HSE06 gives a ZnPtBa(112̄0) slab (space group P6̄m2) (17.5 Å thick) (remark: doubtful: it includes the strain energy of another functional's geometry) a surface energy of 0.66 J/m².
PBEsol predicts that a Sn₃AsTe₂(1 1 0) slab (space group I4/mmm) (6.1 Å thick) has a surface energy of 0.21 J/m².
HSE06 predicts that the (0001) surface plane of bismuth trisulfide (Bi₂S₃) (space group R3̄c) (6.2 Å thick) has a surface energy of 0.30 J/m².
r2SCAN predicts that the (11-20) surface of TaNb2C2 (space group R-3m) (6.3 Å film) has a surface energy of 3.37 J/m².
AM05 gives the (112̄0) surface plane of copper chromium disulfide (CuCrS₂) (space group R3m) (3.5 Å thick) (remark: doubtful: it includes the strain energy of another functional's geometry) a surface energy of 0.56 J/m².
r²SCAN+D4 gives the (010) surface of CdZnS2 (space group Cm) (9.8 Å film) a surface energy of 0.59 J/m².
PBEsol gives a Ba₄GeBr₄(0 1 0) slab (space group C2/m) (9.5 Å thick) a surface energy of 0.39 J/m².
PET-OMat-S (machine-learned potential) predicts that an ordered Hf₂.₅Zr₀.₅Co₂(1 1 0) slab (space group P4/mmm) (4.4 Å thick) has a surface energy of 1.42 J/m².
PBEsol predicts that a CuNbSe₂(112̄0) slab (space group P6₃mc) (5.3 Å thick) has a surface energy of 0.87 J/m².
WC gives the (100) surface of InGa4Al (space group C2/m) (13.5 Å film) (remark: doubtful: it includes the strain energy of another functional's geometry) a surface energy of 0.57 J/m².
HSE06 gives a CsAsH₂(0 1 0) slab (space group Cm) (14.8 Å thick) a surface energy of 0.13 J/m².
r²SCAN+rVV10 predicts that an Y₆PSe₃S₂(0 1 0) slab (space group C2/m) (17.7 Å thick) has a surface energy of 1.21 J/m².
r2SCAN gives the (10-11) surface of Co2PdNi2 (space group R-3m) (4.4 Å film) a surface energy of 2.17 J/m².
LDA predicts that the (1 1 0) surface plane of gallium orthoarsenate (GaAsO₄) (space group C222₁) (5.0 Å thick) (remark: doubtful: it includes the strain energy of another functional's geometry) has a surface energy of 0.47 J/m².
EAM (force field) gives a Ni₂Fe(0 0 1) slab (space group Cmcm) (3.5 Å thick) a surface energy of 1.87 J/m².
MACE-MPA-0 (machine-learned potential) predicts that a Ru₅V₄Sc(1 1 0) slab (space group P4/mmm) (6.4 Å thick) has a surface energy of 2.01 J/m².
SevenNet-l3i5 (machine-learned potential) gives a MnBaP₂Se₈(101̄0) slab (space group P3̄) (15.8 Å thick) a surface energy of 0.02 J/m².
HSE06 gives a Cu₂Ti(101̄0) slab (space group P6₃/mmc) (12.5 Å thick) (remark: doubtful: it includes the strain energy of another functional's geometry) a surface energy of 1.67 J/m².
HSE06 gives the (0 1 0) surface plane of silver aluminum disulfide (AgAlS₂) (space group Pna2₁) (15.7 Å thick) a surface energy of 0.47 J/m².
HSE06 predicts that a PbCa(1 1 0) slab (space group P4/mmm) (5.0 Å thick) (remark: doubtful: it includes the strain energy of another functional's geometry) has a surface energy of 0.47 J/m².
rMS-RPBEl gives the (100) surface of CaPt2AlGe (space group P4/nmm) (6.1 Å film) (remark: doubtful: it includes the strain energy of another functional's geometry) a surface energy of 1.07 J/m².
optPBE-vdW gives an Al₄CuPdY₂(0 1 0) slab (space group Amm2) (10.6 Å thick) (remark: doubtful: it includes the strain energy of another functional's geometry) a surface energy of 1.48 J/m².
HSE06 predicts that the (11-20) surface of Ba4IrCuZn2 (space group P-6m2) (4.4 Å film) (remark: doubtful: it includes the strain energy of another functional's geometry) has a surface energy of 0.41 J/m².
PET-MAD-S 1.6 (machine-learned potential) predicts that the (10-10) surface of LiRhSe2 (space group P-3m1) (16.3 Å film) has a surface energy of 0.79 J/m².
HSE06 predicts that a Ga₃PAs₂(1 1 0) slab (space group C222₁) (5.3 Å thick) (remark: doubtful: the cells may differ in a second way, such as a distortion that only some of them made, so their differences needn't come from the stated change) has a surface energy of 0.90 J/m².
TM predicts that a Sc₅CN₄(0 0 1) slab (space group I4/m) (4.5 Å thick) (remark: doubtful: it includes the strain energy of another functional's geometry) has a surface energy of 1.51 J/m².
HSE03 gives a GaIrY(0 0 1) slab (space group Pnma) (3.8 Å thick) (remark: doubtful: it includes the strain energy of another functional's geometry) a surface energy of 1.29 J/m².
HSEsol predicts that a Zn₂AgSc₄Mg(112̄0) slab (space group R3̄m) (9.6 Å thick) (remark: doubtful: it includes the strain energy of another functional's geometry) has a surface energy of 1.42 J/m².
rev-vdW-DF2 predicts that a CaSr₄Ba(1 1 0) slab (space group P4/mmm) (13.3 Å thick) (remark: doubtful: it includes the strain energy of another functional's geometry) has a surface energy of 0.42 J/m².
PBEsol predicts that an Au₄PdSc(0 1 0) slab (space group C2/m) (17.3 Å thick) has a surface energy of 1.36 J/m².
r²SCAN+D3(BJ) gives the (110) surface of Sc5Ag4Al (space group P4/mmm) (7.2 Å film) a surface energy of 1.57 J/m².
BEEF-vdW predicts that the (001) surface of YAsTe (space group Pnma) (8.0 Å film) (remark: doubtful: it includes the strain energy of another functional's geometry) has a surface energy of 0.74 J/m².